Na1 P1 Zn1 (P6₃/mmc, no. 194), point defect Al_Zn, 1 out of 8 by PBEsol (remark: doubtful) → net spin moment of the cell 0.408 μB, largest spin moment on one atom 0.046 μB
Cr1 Mo1 (001) surface (Fd-3m, no. 227), 12.0 Å thick film by PBEsol (remark: doubtful) → largest spin moment on one atom 2.498 μB
Ga2 Sn3 Sr3 (P2₁/m, no. 11) by r2SCAN → lattice constant a 4.722 Å, lattice constant b 16.11 Å, lattice constant c 6.575 Å
N4 Nb3 V1 (P3m1, no. 156), point defect v_Nb⁰ (site 3 of 3), 32-site supercell, all Δμ = 0 relative to the elemental phases by SevenNet-0 (machine-learned potential) → formation energy 2.09 eV
C1 Ge2 Si5 (I-4, no. 82) by r2SCAN → shear modulus (Hill average) 82.14 GPa, Young's modulus (Hill average) 197.3 GPa, elastic constant C11 191.2 GPa, elastic constant C12 67.39 GPa, elastic constant C13 70.78 GPa, elastic constant C33 190.9 GPa
YPt2Cu (I4/mmm) by MACE-MPA-0 (machine-learned potential) → lowest optical phonon at the zone centre (negative if imaginary) 84.55 cm⁻¹
O2 Sr1 Zn1 (100) surface (Pnma, no. 62), 14.5 Å thick film by HSE06 → ionization potential 5.94 eV
Cd1 Hg3 Se2 Te2 (11-20) surface (R3m, no. 160), 8.9 Å thick film by HSE06 → theoretical smallest direct gap 1.452 eV